Computed values

According to RPBE//rev-vdW-DF2, the reaction BHOC(CF3)(CHC(CF3)(O))* → BOC(CF3)(CHC(CF3)(O))* + H* on Cu(111) (remark: the top lies below the separated reactants or products) has an activation barrier from the adsorbed reactant of -0.28 eV.
According to ωB97X-D3(BJ), gaseous GaHBr2⁻ (doublet, anion of: dibromohydridogallium) has a Ga-H distance of 1.608 Å, a Ga-Br distance (center to ligand) of 2.431 Å, a Br-Ga-Br angle of 106 degrees and a Br-Ga-H angle of 107 degrees.
According to HISS, Rh on Hf's site in monoclinic HfO2 in P21/c (net spin 1 μB at charge 0 and 0 μB at charge -1) (remark: the host also self-traps holes; such barriers missed their lab check, and real ones can be far lower) has a Marcus capture barrier (hole capture at charge -1) of 0.45 eV.
At the r2SCAN+rVV10 level, a surface Al atom (bonded to 6 Ni and 4 Al, and to Cl of the adsorbate; level with the adsorbate-free surface's top heavy atom) beside reacted SiHCl3 (split into Cl2HSi (on Ni) and Cl (on Al and Ni)) on bare NiAl(110) (coverage 1.08 per nm²) (remark: other products may be lower) shows a shortest bond length Al-Ni of 2.42 Å, a longest bond length Al-Ni of 2.60 Å, a shortest bond length Al-Al of 2.82 Å, a longest bond length Al-Al of 2.97 Å and a bond length Al-Cl (to the adsorbate) of 2.31 Å.